Relaxed structures from a DFT study of N on Si's site near the interface of SiO2 on the polar faces of 4H-SiC

They can include metastable forms and reference structures, such as a clean host or a free molecule. Learned potentials proposed many of the starting structures, and made any amorphous part.

A periodic cell (C91H8NO63Si119, charge +2, net moment 1 μB), relaxed in r2SCAN:
282
Lattice="11.0972 0 0 -0.4268 11.089 0 -0.8096 0.6209 25.9901" pbc="T T T"
C 4.078 4.668 0.505
C 4.923 1.633 0.64
C 3.209 7.616 0.633
C 7.967 1.003 0.714
C 1.876 2.392 0.744
C 0.915 5.319 0.729
C 2.315 10.56 0.744
C 10.821 0.096 0.765
C 9.989 3.077 0.782
C 7.029 3.865 0.769
C 6.368 6.908 0.758
C 0.208 8.294 0.791
C 8.236 8.81 0.759
C 5.296 9.816 0.775
C 9.095 6.161 0.866
Si 3.629 2.904 1.229
Si 2.742 5.862 1.167
Si 6.589 2.144 1.336
Si 5.78 5.133 1.301
Si 4.921 8.093 1.337
Si 1.922 8.822 1.338
Si 7.022 10.273 1.268
Si 1.452 0.656 1.369
Si 0.59 3.582 1.375
Si 8.697 4.324 1.408
N 7.845 7.335 1.351
Si 9.982 9.46 1.379
Si 4.025 11.045 1.352
Si 9.622 1.367 1.489
Si -0.242 6.631 1.458
C 7.868 7.322 3.014
C 2.747 5.84 3.117
C 1.468 0.668 3.249
C 6.594 2.144 3.223
C 3.618 2.898 3.155
C 5.726 5.105 3.183
C 4.877 8.069 3.206
C 1.909 8.804 3.224
C 10.007 9.522 3.247
C 7.036 10.312 3.173
C 4.033 11.034 3.23
C 9.6 1.387 3.321
C 0.617 3.608 3.252
C 8.735 4.347 3.26
C -0.216 6.573 3.289
Si 6.166 0.427 3.85
Si 3.183 1.178 3.848
Si 5.308 3.377 3.832
Si 2.339 4.123 3.815
Si 7.435 5.591 3.791
Si 4.445 6.337 3.811
Si 1.504 7.074 3.849
Si 9.584 7.807 3.83
Si 6.588 8.574 3.776
Si 0.21 1.894 3.912
Si 8.294 2.623 3.886
Si 10.448 4.84 3.884
Si 3.606 9.309 3.857
Si 0.626 10.028 3.871
Si 8.728 10.751 3.884
C 6.172 0.412 5.741
C 5.316 3.378 5.731
C 2.344 4.123 5.726
C 7.447 5.614 5.695
C 4.452 6.34 5.711
C 1.494 7.073 5.74
C 9.567 7.802 5.723
C 6.605 8.552 5.686
C 3.612 9.301 5.748
C 3.186 1.17 5.751
C 0.202 1.895 5.786
C 8.296 2.631 5.762
C 10.445 4.846 5.757
C 0.624 10.026 5.763
C 8.726 10.756 5.763
Si 5.732 5.112 6.337
Si 7.866 7.327 6.344
Si 4.89 8.062 6.349
Si 1.484 0.666 6.397
Si 9.58 1.396 6.38
Si 6.586 2.133 6.371
Si 3.614 2.89 6.38
Si 0.641 3.625 6.375
Si 8.728 4.364 6.35
Si 2.762 5.841 6.375
Si -0.219 6.577 6.351
Si 1.911 8.796 6.383
Si 10.009 9.529 6.378
Si 7.02 10.271 6.374
Si 4.039 11.023 6.383
C 8.728 4.361 8.232
C 5.732 5.112 8.225
C -0.214 6.585 8.231
C 7.864 7.332 8.22
C 4.893 8.064 8.248
C 1.481 0.67 8.287
C 9.577 1.39 8.253
C 6.582 2.124 8.253
C 3.615 2.885 8.279
C 0.645 3.629 8.255
C 2.762 5.842 8.272
C 1.91 8.797 8.273
C 10.012 9.532 8.266
C 7.015 10.274 8.269
C 4.037 11.02 8.28
Si 10.039 3.107 8.848
Si 6.994 3.855 8.831
Si 9.165 6.115 8.819
Si 7.876 0.912 8.912
Si 4.885 1.648 8.939
Si 1.913 2.399 8.926
Si 4.039 4.607 8.912
Si 1.056 5.348 8.907
Si 6.168 6.83 8.88
Si 3.195 7.566 8.912
Si 0.202 8.3 8.897
Si 8.3 9.043 8.897
Si 5.313 9.781 8.917
Si 2.336 10.521 8.916
Si -0.66 11.263 8.905
C 10.053 3.094 10.714
C 6.984 3.848 10.682
C 9.163 6.121 10.668
C 7.879 0.92 10.823
C 1.909 2.411 10.83
C 4.041 4.61 10.82
C 1.053 5.345 10.817
C 6.168 6.83 10.778
C 3.197 7.569 10.818
C 0.195 8.296 10.787
C 8.297 9.045 10.792
C 5.311 9.783 10.822
C 2.329 10.524 10.804
C -0.667 11.274 10.796
C 4.881 1.65 10.867
Si 8.723 4.364 11.107
Si 1.471 0.679 11.421
Si 5.769 5.097 11.396
Si -0.259 6.564 11.406
Si 7.879 7.303 11.395
Si 1.896 8.802 11.43
Si 10.012 9.545 11.407
Si 9.584 1.426 11.466
Si 6.605 2.165 11.46
Si 3.601 2.905 11.512
Si 0.603 3.626 11.47
Si 2.764 5.847 11.464
Si 4.901 8.063 11.473
Si 7.018 10.281 11.451
Si 4.022 10.999 11.491
C 8.752 4.327 12.831
C 1.481 0.675 13.274
C 5.824 5.075 13.272
C -0.281 6.531 13.305
C 7.907 7.265 13.287
C 1.882 8.793 13.301
C 10.021 9.555 13.273
C 7.024 10.276 13.337
C 9.589 1.447 13.439
C 6.624 2.173 13.388
C 0.571 3.623 13.417
C 2.789 5.856 13.367
C 4.925 8.05 13.411
C 4.024 10.976 13.409
C 3.588 2.919 13.469
Si 7.638 5.437 13.815
Si 8.356 2.877 13.901
Si 10.198 4.793 13.87
Si 4.558 6.296 13.942
Si 1.423 7.072 13.916
Si 9.598 7.815 13.866
Si 0.62 10.046 13.907
Si 6.169 0.428 13.989
Si 3.166 1.147 13.982
Si 0.229 1.872 14.018
Si 5.351 3.411 13.981
Si 6.665 8.525 13.983
Si 8.73 10.774 13.952
Si 2.248 4.197 14.066
Si 3.558 9.212 14.056
C 8.716 4.41 15.158
H 1.26 7.143 15.362
O 9.541 7.944 15.492
O 0.676 10.214 15.548
O 6.053 0.446 15.6
O 2.961 1.027 15.608
O 5.522 3.623 15.606
O 4.803 6.156 15.564
O 6.996 8.558 15.609
O 8.738 10.515 15.579
O 0.435 1.658 15.671
O 1.987 4.483 15.674
O 3.332 8.93 15.665
H 8.692 4.452 16.245
Si 8.492 9.004 16.159
Si 1.537 0.545 16.25
Si 5.19 4.907 16.544
Si 2.398 5.126 17.122
O 2.448 6.743 17.106
Si 3.087 8.239 17.138
Si 6.22 0.741 17.173
H 10.399 1.751 17.156
O 7.44 1.785 17.338
O 3.878 4.553 17.415
O 6.28 5.277 17.67
O 8.769 8.95 17.721
O 4.879 1.428 17.788
O 4.551 8.172 17.803
O 1.234 11.504 17.847
O 6.096 10.389 17.863
O 9.998 1.498 17.998
O 2.096 9.105 18.079
O 1.501 4.571 18.347
Si 8.593 2.144 18.418
O 8.732 3.766 18.541
O 8.965 6.473 18.719
Si 5.594 9.059 18.651
Si 8.406 7.978 18.962
Si 1.492 10.323 18.964
O 6.793 8.057 19.061
Si 4.56 2.206 19.183
O 2.999 2.604 19.319
Si 5.889 5.032 19.27
O 5.501 3.474 19.422
Si 8.709 5.071 19.506
Si 1.878 3.7 19.679
H 4.831 5.923 19.737
O 0.076 10.02 19.671
O 8.13 1.448 19.81
O 4.876 9.559 19.995
O 0.525 2.99 20.223
O 7.232 5.23 20.153
O 2.522 10.658 20.191
O 4.972 1.166 20.346
O 9.066 8.581 20.296
O 9.799 4.863 20.678
Si 4.074 10.756 20.698
Si -0.997 9.697 20.833
O 2.41 4.668 20.902
Si 8.661 1.157 21.301
Si -0.522 3.591 21.318
O 9.253 10.984 21.333
O 9.511 2.469 21.757
O 0.981 6.683 21.805
O -0.223 9.052 22.109
Si 1.624 5.245 22.201
O 7.367 0.9 22.269
O 4.538 10.633 22.254
O 0.398 4.203 22.536
Si 0.166 7.66 22.798
Si 5.634 11.483 23.105
O 9.885 6.901 23.28
O 2.537 5.525 23.521
O 5.228 1.53 23.874
O 8.751 4.522 24.14
O 1.157 7.909 24.073
O 4.121 3.7 24.23
O 6.727 8.202 24.19
O 9.757 2.058 24.337
O 2.396 10.108 24.333
O -0.015 11.245 24.336
O 2.615 1.583 24.357
O 5.108 5.981 24.36
O 3.994 8.184 24.358
O 8.7 10.357 24.424
O 6.168 10.608 24.365
Si 9.495 5.945 24.508
Si 3.687 5.178 24.604
Si 4.071 2.198 24.743
Si 5.403 7.503 24.822
Si 2.466 8.555 24.772
Si 7.319 9.591 24.84
Si 1.496 11.314 24.884
Si 9.623 11.642 24.894
Si 8.771 3.146 25.043
O 7.435 2.137 25.323
O -0.182 5.731 25.302
O 8.436 6.816 25.462
H 0.99 3.02 25.637
H 6.257 4.487 25.666
H -0.631 8.86 25.687
H 4.459 10.439 25.674

A periodic cell (C91H8NO63Si119, charge +1), relaxed in r2SCAN:
282
Lattice="11.0972 0 0 -0.4268 11.089 0 -0.8096 0.6209 25.9901" pbc="T T T"
O 9.667 5.716 0.29
C 4.067 4.571 0.464
C 4.944 1.619 0.638
C 6.135 6.777 0.642
C 3.223 7.604 0.614
C 7.989 1.015 0.74
C 7.051 3.856 0.679
C 1.079 5.255 0.741
C 0.184 8.264 0.747
C 2.328 10.538 0.741
C 10.87 0.108 0.77
C 1.901 2.35 0.751
C 10.03 3.041 0.796
C 5.327 9.819 0.779
C 8.275 8.973 0.865
Si 3.635 2.868 1.226
Si 5.726 5.045 1.248
Si 2.828 5.825 1.164
Si 6.617 2.153 1.327
Si 8.726 4.365 1.287
Si -0.148 6.547 1.317
C 7.398 6.637 1.331
Si 4.914 8.095 1.314
Si 1.928 8.797 1.325
Si 7.032 10.334 1.317
Si 1.481 0.645 1.38
Si 0.639 3.546 1.397
Si 10.026 9.505 1.399
Si 4.045 11.034 1.357
Si 9.656 1.36 1.508
N 8.166 7.673 1.668
C 3.649 2.904 3.147
C 5.744 5.117 3.141
C 2.79 5.844 3.104
C 6.621 2.176 3.207
C 8.779 4.411 3.157
C -0.225 6.571 3.175
C 7.978 7.494 3.221
C 4.924 8.08 3.188
C 1.935 8.806 3.205
C 7.053 10.355 3.206
C 4.06 11.046 3.23
C 1.504 0.68 3.253
C 9.631 1.405 3.329
C 0.651 3.61 3.257
C 10.06 9.554 3.261
Si 7.474 5.666 3.698
Si 8.328 2.667 3.848
Si 5.338 3.405 3.828
Si 2.375 4.129 3.814
Si 4.484 6.35 3.803
Si 1.525 7.071 3.802
Si 6.606 8.633 3.846
Si 3.639 9.314 3.849
Si 6.19 0.463 3.862
Si 3.215 1.191 3.854
Si 0.242 1.903 3.922
Si 10.474 4.854 3.851
Si 9.677 7.85 3.903
Si 0.669 10.048 3.881
Si 8.759 10.774 3.906
C 7.478 5.639 5.648
C 6.196 0.441 5.745
C 3.215 1.189 5.75
C 8.325 2.665 5.73
C 5.343 3.402 5.721
C 2.373 4.138 5.717
C 10.471 4.871 5.728
C 4.484 6.361 5.7
C 1.513 7.08 5.703
C 6.622 8.588 5.725
C 3.638 9.315 5.739
C 0.231 1.911 5.786
C 9.634 7.827 5.763
C 0.659 10.047 5.766
C 8.755 10.773 5.776
Si 8.749 4.398 6.331
Si 5.772 5.138 6.323
Si 7.9 7.344 6.338
Si 1.514 0.686 6.404
Si 9.605 1.421 6.376
Si 6.615 2.164 6.365
Si 3.645 2.91 6.379
Si 0.666 3.646 6.367
Si 2.791 5.857 6.361
Si -0.183 6.589 6.364
Si 4.914 8.08 6.363
Si 1.936 8.807 6.375
Si 10.048 9.554 6.402
Si 7.043 10.302 6.396
Si 4.064 11.041 6.386
C 9.598 1.413 8.244
C 6.608 2.147 8.244
C 0.667 3.647 8.242
C 8.752 4.382 8.214
C 5.76 5.133 8.212
C -0.184 6.596 8.233
C 7.89 7.35 8.215
C 1.504 0.688 8.285
C 3.64 2.903 8.272
C 2.785 5.86 8.258
C 4.913 8.081 8.253
C 1.933 8.809 8.263
C 10.038 9.554 8.277
C 7.038 10.298 8.279
C 4.059 11.036 8.277
Si 10.059 3.13 8.838
Si 7.018 3.88 8.824
Si 9.187 6.131 8.816
Si 7.897 0.938 8.913
Si 4.908 1.669 8.933
Si 1.934 2.42 8.919
Si 4.063 4.628 8.902
Si 1.08 5.362 8.904
Si 6.192 6.848 8.878
Si 3.214 7.581 8.91
Si 0.223 8.316 8.897
Si 8.32 9.063 8.898
Si 5.332 9.8 8.921
Si 2.355 10.537 8.912
Si -0.641 11.287 8.906
C 10.067 3.112 10.7
C 7.004 3.865 10.676
C 9.181 6.134 10.664
C 7.896 0.938 10.821
C 1.926 2.424 10.823
C 4.06 4.624 10.812
C 1.072 5.357 10.811
C 6.186 6.844 10.775
C 3.212 7.581 10.814
C 0.213 8.31 10.785
C 8.313 9.06 10.792
C 5.327 9.798 10.823
C 2.345 10.537 10.799
C -0.65 11.291 10.795
C 4.899 1.664 10.861
Si 8.75 4.37 11.103
Si 1.49 0.69 11.413
Si 5.791 5.107 11.389
Si -0.239 6.574 11.396
Si 7.9 7.313 11.388
Si 1.915 8.812 11.421
Si 10.031 9.558 11.398
Si 7.037 10.295 11.446
Si 9.604 1.442 11.454
Si 6.624 2.179 11.45
Si 3.619 2.915 11.498
Si 0.62 3.635 11.454
Si 2.784 5.856 11.453
Si 4.92 8.072 11.466
Si 4.038 11.011 11.482
C 8.752 4.351 12.827
C 1.488 0.688 13.271
C 5.829 5.091 13.272
C -0.271 6.544 13.296
C 7.915 7.283 13.285
C 1.892 8.806 13.294
C 10.029 9.57 13.267
C 7.031 10.293 13.338
C 9.596 1.463 13.433
C 6.632 2.188 13.384
C 0.576 3.634 13.407
C 2.797 5.867 13.358
C 4.932 8.063 13.411
C 4.029 10.991 13.406
C 3.595 2.929 13.463
Si 7.65 5.45 13.804
Si 8.368 2.891 13.886
Si 10.209 4.804 13.855
Si 4.565 6.306 13.931
Si 1.434 7.082 13.898
Si 9.61 7.826 13.851
Si 0.63 10.054 13.891
Si 8.742 10.787 13.941
Si 6.175 0.442 13.974
Si 3.171 1.156 13.976
Si 0.235 1.883 14.003
Si 5.359 3.422 13.967
Si 2.257 4.204 14.042
Si 6.675 8.536 13.971
Si 3.567 9.223 14.042
C 8.733 4.418 15.154
H 1.273 7.154 15.344
O 9.553 7.954 15.483
O 0.678 10.215 15.538
O 6.031 0.467 15.59
O 2.954 1.034 15.611
O 5.514 3.626 15.601
O 4.788 6.162 15.564
O 7.001 8.569 15.605
O 8.747 10.525 15.575
O 0.425 1.661 15.667
O 1.99 4.482 15.657
O 3.33 8.94 15.66
Si 8.501 9.011 16.142
Si 1.526 0.546 16.239
H 8.714 4.457 16.24
Si 5.175 4.909 16.532
H 10.35 1.716 17.133
Si 2.386 5.123 17.101
O 2.434 6.739 17.104
Si 3.066 8.238 17.118
Si 6.176 0.755 17.16
O 7.391 1.802 17.346
O 3.865 4.553 17.416
O 6.257 5.275 17.672
O 8.769 8.939 17.712
O 4.836 1.434 17.795
O 4.52 8.176 17.809
O 6.062 10.402 17.85
O 1.19 11.486 17.847
O 9.955 1.481 17.985
O 2.063 9.089 18.069
O 1.47 4.568 18.319
Si 8.554 2.124 18.419
O 8.699 3.74 18.584
Si 5.573 9.067 18.633
O 8.937 6.451 18.722
Si 8.385 7.965 18.94
O 6.773 8.062 19.036
Si 1.46 10.303 18.955
Si 4.518 2.217 19.188
Si 5.85 5.037 19.263
O 2.96 2.63 19.351
O 5.466 3.479 19.433
Si 8.665 5.061 19.524
Si 1.814 3.715 19.666
H 4.79 5.927 19.729
O 0.075 9.971 19.725
O 8.091 1.393 19.798
O 4.876 9.571 19.99
O 0.459 2.987 20.194
O 7.186 5.24 20.159
O 2.503 10.647 20.17
O 9.034 8.551 20.289
O 4.931 1.175 20.351
O 9.739 4.848 20.715
Si 4.048 10.756 20.681
O 2.279 4.715 20.893
Si 10.063 9.653 20.855
Si 8.615 1.108 21.291
Si -0.585 3.55 21.311
O 9.224 10.952 21.333
O 9.443 2.432 21.742
O 0.742 6.601 21.948
Si 1.509 5.199 22.239
O -0.35 8.997 22.182
O 4.485 10.618 22.244
O 7.331 0.838 22.268
O 0.332 4.1 22.559
Si 0.049 7.652 22.95
Si 5.613 11.401 23.111
O 2.482 5.457 23.513
O 9.788 7.014 23.684
O 5.251 1.433 23.947
O 1.154 7.919 24.109
O 4.142 3.642 24.172
O 8.751 4.541 24.246
O 5.053 5.944 24.239
O 3.994 8.191 24.247
O 9.775 2.04 24.317
O 2.408 10.109 24.324
O 6.143 10.432 24.301
O -0.013 11.212 24.335
O 2.616 1.571 24.358
O 6.833 8.05 24.42
O 8.679 10.351 24.47
Si 3.663 5.107 24.563
Si 4.082 2.161 24.75
Si 9.608 5.831 24.763
Si 5.341 7.44 24.772
Si 2.489 8.558 24.759
Si 7.326 9.553 24.942
Si 1.498 11.302 24.887
Si 9.632 11.629 24.907
Si 8.803 3.101 25.078
O 7.477 2.087 25.331
O 0.029 5.558 25.304
H 1.006 2.992 25.647
H 6.216 4.407 25.578
H -0.617 8.933 25.643
H 4.509 10.468 25.678

A periodic cell (C91H8NO63Si119, net moment 1 μB), relaxed in r2SCAN:
282
Lattice="11.0972 0 0 -0.4268 11.089 0 -0.8096 0.6209 25.9901" pbc="T T T"
C 4.056 4.717 0.503
C 4.911 1.685 0.646
C 6.237 7.025 0.62
C 3.155 7.664 0.603
N 8.116 8.97 0.607
C 7.941 1.078 0.715
C 0.923 5.355 0.748
C 0.115 8.333 0.749
C 2.279 10.592 0.749
C 10.769 0.144 0.784
C 1.846 2.422 0.767
C 9.943 3.182 0.84
C 7.022 3.969 0.78
C 5.27 9.868 0.758
C 7.643 7.493 0.938
Si 3.605 2.951 1.235
Si 2.704 5.899 1.181
Si 6.981 10.361 1.242
Si 6.583 2.229 1.346
Si 5.762 5.234 1.286
Si 10.54 6.634 1.26
Si 4.858 8.134 1.308
Si 1.85 8.833 1.323
Si 1.427 0.692 1.388
Si 0.571 3.643 1.403
Si 9.953 9.496 1.384
Si 3.999 11.087 1.354
Si 9.59 1.451 1.517
Si 8.633 4.546 1.51
C 8.548 6.735 1.778
C 2.773 5.848 3.125
C 7.06 10.276 3.137
C 6.6 2.145 3.23
C 3.621 2.908 3.16
C 5.757 5.128 3.193
C -0.197 6.551 3.237
C 4.909 8.064 3.184
C 1.909 8.799 3.209
C 9.986 9.49 3.243
C 4.033 11.037 3.227
C 1.463 0.669 3.26
C 9.599 1.38 3.341
C 0.62 3.61 3.279
C 8.735 4.317 3.345
C 8.033 7.171 3.257
Si 6.67 8.49 3.75
Si 6.176 0.411 3.837
Si 5.316 3.392 3.834
Si 2.342 4.133 3.822
Si 4.464 6.338 3.816
Si 1.49 7.05 3.814
Si 3.621 9.297 3.843
Si 3.186 1.183 3.852
Si 0.211 1.901 3.927
Si 8.304 2.612 3.916
Si 10.46 4.857 3.904
Si 7.461 5.546 3.932
Si 9.656 7.753 3.924
Si 0.626 10.018 3.864
Si 8.738 10.736 3.887
C 6.187 0.395 5.733
C 5.324 3.37 5.74
C 2.353 4.118 5.736
C 4.47 6.331 5.723
C 1.507 7.062 5.732
C 6.631 8.529 5.682
C 3.625 9.289 5.74
C 3.194 1.164 5.754
C 0.208 1.889 5.8
C 8.305 2.609 5.791
C 10.454 4.843 5.788
C 7.447 5.569 5.8
C 9.621 7.798 5.8
C 0.632 10.02 5.761
C 8.74 10.738 5.768
Si 4.912 8.052 6.346
Si 1.491 0.659 6.4
Si 9.589 1.378 6.394
Si 6.594 2.12 6.378
Si 3.622 2.885 6.385
Si 0.65 3.622 6.388
Si 8.742 4.341 6.395
Si 5.735 5.096 6.38
Si 2.774 5.839 6.376
Si -0.191 6.567 6.386
Si 7.893 7.308 6.368
Si 1.921 8.782 6.375
Si 10.029 9.519 6.406
Si 7.033 10.249 6.371
Si 4.049 11.011 6.377
C 7.877 7.323 8.246
C 1.491 0.659 8.292
C 9.589 1.377 8.265
C 6.588 2.113 8.262
C 3.624 2.876 8.287
C 0.656 3.617 8.268
C 8.744 4.342 8.269
C 5.732 5.098 8.259
C 2.771 5.833 8.28
C -0.195 6.571 8.262
C 4.906 8.055 8.251
C 1.92 8.788 8.272
C 10.026 9.529 8.29
C 7.027 10.263 8.272
C 4.047 11.01 8.278
Si 7.002 3.845 8.847
Si 9.177 6.103 8.839
Si 7.884 0.903 8.914
Si 4.891 1.64 8.941
Si 1.921 2.39 8.929
Si 10.052 3.094 8.863
Si 4.041 4.598 8.926
Si 1.067 5.336 8.921
Si 6.177 6.822 8.892
Si 3.204 7.557 8.91
Si 0.213 8.292 8.907
Si 8.31 9.036 8.908
Si 5.322 9.772 8.915
Si 2.344 10.512 8.913
Si -0.651 11.256 8.917
C 10.061 3.085 10.724
C 6.993 3.837 10.699
C 9.171 6.111 10.688
C 7.886 0.911 10.829
C 1.917 2.399 10.837
C 4.045 4.6 10.834
C 1.062 5.333 10.831
C 6.175 6.821 10.793
C 3.204 7.56 10.822
C 0.204 8.288 10.8
C 8.305 9.038 10.805
C 5.319 9.775 10.826
C 2.337 10.515 10.806
C -0.657 11.265 10.809
C 4.888 1.64 10.872
Si 8.741 4.345 11.115
Si 1.482 0.666 11.418
Si 5.779 5.084 11.401
Si -0.248 6.553 11.41
Si 7.89 7.291 11.401
Si 1.907 8.791 11.426
Si 10.023 9.534 11.408
Si 7.028 10.27 11.449
Si 9.595 1.415 11.462
Si 6.614 2.153 11.459
Si 3.609 2.891 11.508
Si 0.614 3.612 11.467
Si 2.773 5.836 11.464
Si 4.91 8.052 11.47
Si 4.031 10.988 11.484
C 8.745 4.331 12.841
C 1.484 0.669 13.277
C 5.821 5.073 13.284
C -0.278 6.527 13.315
C 7.907 7.264 13.3
C 1.886 8.789 13.303
C 10.023 9.55 13.28
C 7.026 10.272 13.341
C 9.59 1.444 13.442
C 6.626 2.168 13.396
C 0.572 3.617 13.421
C 2.79 5.852 13.371
C 4.925 8.047 13.417
C 4.026 10.972 13.41
C 3.589 2.912 13.473
Si 7.643 5.43 13.815
Si 8.362 2.871 13.897
Si 10.202 4.785 13.868
Si 4.559 6.291 13.936
Si 1.428 7.066 13.91
Si 9.602 7.808 13.866
Si 0.624 10.037 13.898
Si 8.735 10.77 13.943
Si 6.174 0.42 13.977
Si 3.17 1.139 13.973
Si 0.231 1.866 14.003
Si 5.353 3.404 13.976
Si 6.667 8.52 13.978
Si 3.562 9.208 14.045
Si 2.253 4.188 14.053
C 8.726 4.399 15.166
H 1.269 7.144 15.357
O 9.54 7.943 15.5
O 0.676 10.206 15.547
O 6.055 0.43 15.595
O 2.962 1.021 15.607
O 5.511 3.616 15.611
O 4.788 6.157 15.569
O 6.989 8.562 15.614
O 8.738 10.517 15.578
O 0.43 1.654 15.667
O 1.994 4.475 15.671
O 3.328 8.936 15.665
Si 8.488 9.007 16.147
Si 1.534 0.542 16.231
H 8.706 4.44 16.252
Si 5.18 4.905 16.535
H 10.385 1.738 17.114
Si 2.393 5.125 17.11
O 2.439 6.741 17.114
Si 3.069 8.241 17.124
Si 6.205 0.752 17.157
O 7.43 1.79 17.331
O 3.874 4.558 17.425
O 6.268 5.278 17.668
O 8.749 8.963 17.717
O 4.865 1.463 17.752
O 4.527 8.18 17.808
O 1.22 11.507 17.834
O 6.059 10.413 17.887
O 9.995 1.525 17.974
O 2.072 9.1 18.073
O 1.485 4.572 18.331
Si 8.588 2.161 18.396
O 8.714 3.782 18.525
O 8.941 6.487 18.714
Si 5.566 9.069 18.653
Si 1.463 10.325 18.943
Si 8.381 7.992 18.951
O 6.769 8.07 19.058
Si 4.539 2.22 19.152
O 2.976 2.603 19.302
Si 5.869 5.041 19.262
O 5.474 3.486 19.429
Si 8.688 5.082 19.495
Si 1.861 3.706 19.664
H 4.817 5.938 19.731
O 0.044 10.032 19.651
O 8.135 1.475 19.795
O 4.844 9.551 20.005
O 7.213 5.235 20.146
O 0.506 3.001 20.213
O 2.49 10.666 20.172
O 4.958 1.161 20.293
O 9.035 8.595 20.288
O 9.78 4.87 20.661
Si 4.04 10.767 20.674
Si 10.073 9.709 20.82
O 2.406 4.67 20.879
Si 8.646 1.181 21.292
Si -0.534 3.609 21.314
O 9.222 10.994 21.32
O 1.008 6.714 21.749
O 9.508 2.479 21.759
O -0.245 9.058 22.084
O 7.329 0.94 22.232
Si 1.626 5.271 22.175
O 4.488 10.687 22.233
O 0.394 4.233 22.51
Si 0.181 7.668 22.765
Si 5.582 11.554 23.068
O 9.964 6.858 23.279
O 2.524 5.546 23.491
O 5.191 1.596 23.844
O 1.155 7.945 24.03
O 4.106 3.748 24.234
O 8.8 4.587 24.162
O 6.73 8.244 24.219
O 3.934 8.267 24.21
O 5.056 6.044 24.279
O 2.339 10.169 24.319
O 6.107 10.659 24.311
O -0.054 11.317 24.341
O 2.592 1.635 24.37
O 9.739 2.139 24.379
O 8.661 10.438 24.402
Si 3.658 5.225 24.606
Si 9.685 5.929 24.573
Si 5.309 7.572 24.746
Si 2.435 8.612 24.745
Si 4.048 2.252 24.757
Si 7.278 9.685 24.778
Si 10.018 0.63 24.919
Si 1.457 11.373 24.901
Si 8.762 3.243 25.096
O 7.419 2.213 25.325
O 0.03 5.59 25.296
H -0.684 8.959 25.645
H 0.953 3.062 25.663
H 6.294 4.58 25.679
O 8.925 6.756 25.726
H 4.411 10.495 25.657
